formula, symmetry, method, result
BaFe2(PO4)2, P1, r2SCAN+U, rms displacement of Ba along the a axis at 298 K 0.095 angstrom; √⟨u_b²⟩ of Ba at 298 K 0.096 angstrom; u_rms of Ba along c at 298 K 0.105 angstrom; rms displacement of Fe along the a axis at 298 K 0.080 angstrom; √⟨u_b²⟩ of Fe at 298 K 0.075 angstrom; u_rms of Fe along c at 298 K 0.090 angstrom
BaY2MgO5, "Immm, orthorhombic", r2SCAN, rms displacement of Ba along the a axis at 298 K 0.104 angstrom; √⟨u_b²⟩ of Ba at 298 K 0.081 angstrom; u_rms of Ba along c at 298 K 0.086 angstrom; rms displacement of Y along the a axis at 298 K 0.065 angstrom; √⟨u_b²⟩ of Y at 298 K 0.063 angstrom; u_rms of Y along c at 298 K 0.057 angstrom
orthorhombic nickel arsenate, -, r2SCAN+U, rms displacement of O along the a axis at 298 K 0.074 angstrom; √⟨u_b²⟩ of O at 298 K 0.076 angstrom; u_rms of O along c at 298 K 0.075 angstrom
MgCd7O8, P3m1, r2SCAN, u_rms of Mg along c at 298 K 0.103 angstrom; rms displacement of Mg perpendicular to c at 298 K 0.095 angstrom; u_rms of Cd along c at 298 K 0.125 angstrom; rms displacement of Cd perpendicular to c at 298 K 0.110 angstrom; u_rms of O along c at 298 K 0.122 angstrom; rms displacement of O perpendicular to c at 298 K 0.107 angstrom
Cs2Li14Pb3O14, "Immm, orthorhombic", r2SCAN, rms displacement of Pb along the a axis at 298 K 0.063 angstrom; √⟨u_b²⟩ of Pb at 298 K 0.069 angstrom; u_rms of Pb along c at 298 K 0.063 angstrom; rms displacement of O along the a axis at 298 K 0.081 angstrom; √⟨u_b²⟩ of O at 298 K 0.089 angstrom; u_rms of O along c at 298 K 0.089 angstrom
Cu2HgSnTe3S, "Cm, monoclinic", r2SCAN+rVV10, rms displacement of Cu along the a axis at 298 K 0.144 angstrom; √⟨u_b²⟩ of Cu at 298 K 0.138 angstrom; u_rms of Cu along c at 298 K 0.147 angstrom; rms displacement of Hg along the a axis at 298 K 0.173 angstrom; √⟨u_b²⟩ of Hg at 298 K 0.152 angstrom; u_rms of Hg along c at 298 K 0.153 angstrom
terbium scandate, "Pnma, orthorhombic", r2SCAN, rms displacement of Tb along the a axis at 298 K 0.062 angstrom; √⟨u_b²⟩ of Tb at 298 K 0.078 angstrom; u_rms of Tb along c at 298 K 0.070 angstrom; rms displacement of Sc along the a axis at 298 K 0.061 angstrom; √⟨u_b²⟩ of Sc at 298 K 0.063 angstrom; u_rms of Sc along c at 298 K 0.063 angstrom
Cd4TeSeS2, I-42m, r2SCAN+rVV10, u_rms of Cd along c at 298 K 0.145 angstrom; rms displacement of Cd perpendicular to c at 298 K 0.144 angstrom; u_rms of Te along c at 298 K 0.125 angstrom; rms displacement of Te perpendicular to c at 298 K 0.129 angstrom; u_rms of Se along c at 298 K 0.121 angstrom; rms displacement of Se perpendicular to c at 298 K 0.130 angstrom
C4H4CuN4O6, "Pmna, orthorhombic", r2SCAN+rVV10, rms displacement of H along the a axis at 298 K 0.166 angstrom; √⟨u_b²⟩ of H at 298 K 0.213 angstrom; u_rms of H along c at 298 K 0.231 angstrom
Ho(SeO3)Cl, "Pnma, orthorhombic", r2SCAN, rms displacement of Ho along the a axis at 298 K 0.100 angstrom; √⟨u_b²⟩ of Ho at 298 K 0.078 angstrom; u_rms of Ho along c at 298 K 0.082 angstrom; rms displacement of Se along the a axis at 298 K 0.096 angstrom; √⟨u_b²⟩ of Se at 298 K 0.096 angstrom; u_rms of Se along c at 298 K 0.098 angstrom
LiSr3RuO6, "R-3c, rhombohedral", r2SCAN, u_rms of O along c at 298 K 0.089 angstrom; rms displacement of O perpendicular to c at 298 K 0.088 angstrom
MgScInS4, "Imma, orthorhombic", r2SCAN, rms displacement of In along the a axis at 298 K 0.095 angstrom; √⟨u_b²⟩ of In at 298 K 0.091 angstrom; u_rms of In along c at 298 K 0.093 angstrom; rms displacement of S along the a axis at 298 K 0.095 angstrom; √⟨u_b²⟩ of S at 298 K 0.093 angstrom; u_rms of S along c at 298 K 0.095 angstrom
HfMoSi, "Pnma, orthorhombic", r2SCAN, rms displacement of Si along the a axis at 298 K 0.062 angstrom; √⟨u_b²⟩ of Si at 298 K 0.061 angstrom; u_rms of Si along c at 298 K 0.061 angstrom
orthorhombic Li2NiO2, -, r2SCAN+U, rms displacement of O along the a axis at 298 K 0.065 angstrom; √⟨u_b²⟩ of O at 298 K 0.090 angstrom; u_rms of O along c at 298 K 0.069 angstrom
NaGe2N3, "Cmc21, orthorhombic", r2SCAN, rms displacement of Na along the a axis at 298 K 0.097 angstrom; √⟨u_b²⟩ of Na at 298 K 0.094 angstrom; u_rms of Na along c at 298 K 0.104 angstrom; rms displacement of Ge along the a axis at 298 K 0.057 angstrom; √⟨u_b²⟩ of Ge at 298 K 0.056 angstrom; u_rms of Ge along c at 298 K 0.055 angstrom
MnGaMoO6, "P42nm, tetragonal", r2SCAN+U, u_rms of O along c at 298 K 0.061 angstrom; rms displacement of O perpendicular to c at 298 K 0.070 angstrom
sodium pyrosulfate, "P-1, triclinic", r2SCAN, rms displacement of O along the a axis at 298 K 0.137 angstrom; √⟨u_b²⟩ of O at 298 K 0.137 angstrom; u_rms of O along c at 298 K 0.137 angstrom
Er2SiO5, P21/c, r2SCAN, rms displacement of O along the a axis at 298 K 0.083 angstrom; √⟨u_b²⟩ of O at 298 K 0.078 angstrom; u_rms of O along c at 298 K 0.082 angstrom
BaHf2O5, "C2/m, monoclinic", r2SCAN, rms displacement of O along the a axis at 298 K 0.098 angstrom; √⟨u_b²⟩ of O at 298 K 0.087 angstrom; u_rms of O along c at 298 K 0.093 angstrom
bismuth titanate, "Cc, monoclinic", r2SCAN, rms displacement of Bi along the a axis at 298 K 0.106 angstrom; √⟨u_b²⟩ of Bi at 298 K 0.096 angstrom; u_rms of Bi along c at 298 K 0.089 angstrom; rms displacement of Ti along the a axis at 298 K 0.082 angstrom; √⟨u_b²⟩ of Ti at 298 K 0.072 angstrom; u_rms of Ti along c at 298 K 0.069 angstrom
cooperite (platinum(II) sulfide), -, r2SCAN, u_rms of Pt along c at 298 K 0.063 angstrom; rms displacement of Pt perpendicular to c at 298 K 0.080 angstrom; u_rms of S along c at 298 K 0.064 angstrom; rms displacement of S perpendicular to c at 298 K 0.078 angstrom
ScGaS3, Pnma, r2SCAN, rms displacement of S along the a axis at 298 K 0.111 angstrom; √⟨u_b²⟩ of S at 298 K 0.094 angstrom; u_rms of S along c at 298 K 0.106 angstrom
TlPb2Cl5, "P21/c, monoclinic", r2SCAN+rVV10, rms displacement of Cl along the a axis at 298 K 0.143 angstrom; √⟨u_b²⟩ of Cl at 298 K 0.143 angstrom; u_rms of Cl along c at 298 K 0.152 angstrom
Ga2CrSbO8, "Cmmm, orthorhombic", r2SCAN+U, rms displacement of Ga along the a axis at 298 K 0.069 angstrom; √⟨u_b²⟩ of Ga at 298 K 0.065 angstrom; u_rms of Ga along c at 298 K 0.054 angstrom; rms displacement of Cr along the a axis at 298 K 0.060 angstrom; √⟨u_b²⟩ of Cr at 298 K 0.059 angstrom; u_rms of Cr along c at 298 K 0.056 angstrom
PdInF6, "P-1, triclinic", r2SCAN, rms displacement of Pd along the a axis at 298 K 0.091 angstrom; √⟨u_b²⟩ of Pd at 298 K 0.092 angstrom; u_rms of Pd along c at 298 K 0.088 angstrom; rms displacement of In along the a axis at 298 K 0.098 angstrom; √⟨u_b²⟩ of In at 298 K 0.101 angstrom; u_rms of In along c at 298 K 0.095 angstrom
La2Ni2O5, C2/c, r2SCAN+U, rms displacement of O along the a axis at 298 K 0.087 angstrom; √⟨u_b²⟩ of O at 298 K 0.090 angstrom; u_rms of O along c at 298 K 0.106 angstrom
NbSbO5, "C2/c, monoclinic", r2SCAN, rms displacement of Nb along the a axis at 298 K 0.057 angstrom; √⟨u_b²⟩ of Nb at 298 K 0.078 angstrom; u_rms of Nb along c at 298 K 0.087 angstrom; rms displacement of Sb along the a axis at 298 K 0.047 angstrom; √⟨u_b²⟩ of Sb at 298 K 0.059 angstrom; u_rms of Sb along c at 298 K 0.053 angstrom
ZrMo2O8, C2/m, r2SCAN+rVV10, rms displacement of O along the a axis at 298 K 0.131 angstrom; √⟨u_b²⟩ of O at 298 K 0.118 angstrom; u_rms of O along c at 298 K 0.140 angstrom
Ta5W3, "P4/mmm, tetragonal", r2SCAN, u_rms of Ta along c at 298 K 0.057 angstrom; rms displacement of Ta perpendicular to c at 298 K 0.060 angstrom; u_rms of W along c at 298 K 0.058 angstrom; rms displacement of W perpendicular to c at 298 K 0.056 angstrom
AgInTeS, Cc, r2SCAN+rVV10, rms displacement of Ag along the a axis at 298 K 0.192 angstrom; √⟨u_b²⟩ of Ag at 298 K 0.190 angstrom; u_rms of Ag along c at 298 K 0.189 angstrom; rms displacement of In along the a axis at 298 K 0.138 angstrom; √⟨u_b²⟩ of In at 298 K 0.136 angstrom; u_rms of In along c at 298 K 0.132 angstrom
AlCrSe3, "Pnma, orthorhombic", r2SCAN, rms displacement of Se along the a axis at 298 K 0.102 angstrom; √⟨u_b²⟩ of Se at 298 K 0.093 angstrom; u_rms of Se along c at 298 K 0.101 angstrom
SrBe3O4, P-62c, r2SCAN, u_rms of Sr along c at 298 K 0.068 angstrom; rms displacement of Sr perpendicular to c at 298 K 0.079 angstrom; u_rms of Be along c at 298 K 0.074 angstrom; rms displacement of Be perpendicular to c at 298 K 0.068 angstrom; u_rms of O along c at 298 K 0.088 angstrom; rms displacement of O perpendicular to c at 298 K 0.073 angstrom